DD-RSH-CAM gives cadmium incorporated on the boron sublattice in cubic BP a distance from the Cd atom to its nearest neighbour, P (charge +1) of 2.28 Å, a displacement of the Cd atom from the lattice site (charge +1) of 0.08 Å, a distance from the Cd atom to its nearest neighbour, P (charge 0) of 2.28 Å and a displacement of the Cd atom from the lattice site (charge 0) of 0.08 Å.